Calculated properties

mBJ predicts that Ir1 K1 O2 (P-3m1) has a mean electron mass of 1.32 m_e.

rev-vdW-DF2 predicts that tin(II) oxide (Pmn2₁) (+2.25% shear strain between [100] and [001]) has a mean electron mass of 0.34 m_e.

vdW-DF2 predicts that Ba1 Bi1 Cu1 S2 Se1 (Cmcm) has a mean electron mass of 0.32 m_e.

rev-vdW-DF2 gives Pt1 S1 Se1 (P6₃mc) (remark: doubtful: the gap is so narrow that the bands may be inverted) a mean electron mass of 0.22 m_e.

PBEsol gives Sr3Ge2O7 (I4/mmm) (+3% uniaxial strain along [110], other dimensions held) a mean electron mass of 0.33 m_e.

HSE06 gives Cs2 Cu1 K1 Rb2 Sb2 (R-3m) a mean electron mass of 0.20 m_e.

rVV10 gives C7H8N4Se (P21) a mean electron mass of 5.60 m_e.

LDA (VWN) gives arsenious sulfide (Pnma) a mean electron mass of 0.35 m_e.

HSE06 gives Al6 As1 N5 (R3) (+1% biaxial strain in the (0001) plane) a mean electron mass of 0.26 m_e.

PBEsol predicts that ScBiO4 (Cmmm) (remark: doubtful: the gap is so narrow that the bands may be inverted) has a mean electron mass of 0.21 m_e.

r²SCAN gives Cu1 In1 O6 Si2 (R3) (+1% biaxial strain in the (0001) plane, other dimensions held) a mean electron mass of 0.37 m_e.

HSE06 predicts that KHg2PSe4 (I222) has a mean electron mass of 0.15 m_e.

OFR2 gives Cs1 F6 Hg1 Sc1 (P312) (on the lattice of CsHgGaF6) a mean electron mass of 0.84 m_e.

r2SCAN+rVV10 predicts that O6 Si3 Sn1 (R3) has a mean electron mass of 1.43 m_e.

r2SCAN+rVV10 gives Hf1 Pt1 S6 Sn1 (P-31c) a mean electron mass of 1.11 m_e.

BLYP predicts that silver tetracyanoborate (P-43m) has a mean electron mass of 2.84 m_e.

LDA predicts that In3Al2B3P8 (P222) (+2% biaxial strain in the (010) plane) (remark: doubtful) has a mean electron mass of 0.33 m_e.

TM predicts that Ruddlesden–Popper K₃Cd₂F₇ (I4/mmm) has a mean electron mass of 0.52 m_e.

r²SCAN gives Cd1 Mg2 S2 Te1 (Cmc2₁) (+4.5% biaxial strain in the (001) plane) a mean electron mass of 0.22 m_e.

r²SCAN predicts that Al6 Si5 (R-3c) (at 10 GPa) has a mean electron mass of 0.23 m_e.

PBEsol+D3(BJ) predicts that H4 I3 N1 Sn1 (R3) has a mean electron mass of 0.23 m_e.

HSE06+D3(BJ) predicts that C₇H₁₀O₅ (P2₁) (at 3 GPa) has a mean electron mass of 3.39 m_e.

HSE06 gives ScMnBr5 (C2/c) (remark: doubtful) a mean electron mass of 2.29 m_e.

LDA predicts that Cd1 P1 S1 Sc1 (R3m) has a mean electron mass of 0.24 m_e.

rev-vdW-DF2 predicts that S1 Se5 W3 (Cm) (remark: doubtful) has a mean electron mass of 0.52 m_e.

optPBE-vdW predicts that Na2 S2 Sb1 Sc1 Se2 (P2/m) (remark: doubtful) has a mean electron mass of 0.82 m_e.

PBEsol gives In1 La1 S2 (R-3m) (-1.5% biaxial strain in the (0001) plane) a mean electron mass of 1.07 m_e.

PBEsol predicts that O5 Sn1 W1 (C2) (+1% uniaxial strain along [010]) has a mean electron mass of 1.23 m_e.

PBEsol predicts that K2TaNbO6 (Imm2) has a mean electron mass of 0.42 m_e.

GAM predicts that lead zinc tungstate (I4/m) has a mean electron mass of 1.43 m_e.

r2SCAN+D3(BJ) gives C₄H₁₂Si (Pnma) (at 2 GPa) a mean electron mass of 0.58 m_e.

r2SCAN+D4 predicts that C₃₀H₃₆Br₂N₂O₄ (P-1) (at 1 GPa) (remark: doubtful: the cell isn't fully relaxed) has a mean electron mass of 3.13 m_e.